Calculations on W3MoS8 (space group Imm2, no. 44) with PET-OMat-S+D3(BJ) (machine-learned potential) yield a volume of 17.6 Å3/atom.
Calculations on AuBiBr4 (space group Cmmm) with HSE yield a calculated lowest direct bandgap of 1.413 eV.
With PW91, we obtain for barium metaantimonate (BaSb2O6) (space group P-31m, no. 162) ((0001)-plane biaxial strain: +1.2%) a strain energy E_s of 3.377 meV/atom and an average in-plane normal stress (+ tensile, − compressive) of 2.668 GPa.
Calculations on half-Heusler yttrium platinum antimonide ((001)-plane biaxial strain: +1%) with r2SCAN+SOC yield a lowest zone-center optical phonon frequency (negative if imaginary) of 121.4 cm^-1.
With HSE06@PBE, we obtain for HfWO5 (space group I4mm, no. 107) (at p = 3 GPa) a calculated lowest direct bandgap of 3.319 eV.
Calculations on K6ZnSe4 (space group P63mc) with r²SCAN yield a volume of 32.3 Å3/atom.
With GGA-PBEsol, we obtain for SnGe2Te3 (space group P-3m1) (+2% biaxial strain in the (0001) plane, other dimensions held) a strain energy E_s of 7.702 meV/atom and an average in-plane normal stress (+ tensile, − compressive) of 2.261 GPa.
Calculations on Co2MnSb (space group Fm-3m, no. 225) (using the Co2MnGa cell parameters) with GGA-PBEsol yield an average nearest-neighbor distance ⟨d_NN⟩ of 2.439 angstrom and a ⟨d_NN⟩ (Sb site, 8-fold coordination) of 2.439 angstrom.
With r²SCAN, we obtain for Mn5FeSn2 (space group Amm2) (at 10 GPa) a magnetic moment of 1.48 μ_B/atom.
Calculations on strontium nickel tungstate (Sr2NiWO6) (space group Fm-3m, no. 225) (using the Ba2NiWO6 cell parameters) with r²SCAN (remark: doubtful) yield an electron band mass of 0.89 m0.
With r²SCAN, we obtain for magnesium germanium nitride (MgGeN2) (space group R3m, no. 160) ((0001) biaxial strain, ε_∥ = +1.6%, ε_⊥ = 0) (remark: without LO-TO splitting) a highest phonon wavenumber at q = 0 (without LO–TO splitting) of 817 cm^-1.
Calculations on a two-dimensional structure of Hf4S3Te3Se2 (isotropic in-plane strain of +1%) with HSE yield a calculated lowest direct bandgap of 0.464 eV.